| Formula | Space group | Method | E_f [eV per atom] |
|---|---|---|---|
| orthorhombic Pt2S3 | Cmmm | r²SCAN+D4 | -0.3 |